Simulation summary

compound & space group & method & magnetization M [μB/atom] \\
\hline
Sc-Hf-Ti compound ScHfTi & P-6m2, hexagonal & r²SCAN & 0.0 \\
Cu4SnP10 & R3m & HSE & 0.0 \\
magnesium zinc oxide MgZn$_{2}$O$_{3}$ & Cmc2$_{1}$, orthorhombic & r²SCAN & 0.0 \\
potassium barium indium hydride KBaInH$_{6}$ & F-43m, cubic & HSE & 0.0 \\
lithium nickel platinum antimonide LiNiPtSb & P4/nmm, tetragonal & GGA-PBEsol & 0.0 \\
hafnium vanadium oxide HfVO$_{3}$ & Pnma, orthorhombic & r2SCAN+U & 0.0 \\
Sn$_{5}$Se$_{4}$S & R3m, rhombohedral & r2SCAN+rVV10 & 0.0 \\
ilmenite-type LiAsO3 & R-3 & HSE & 0.0 \\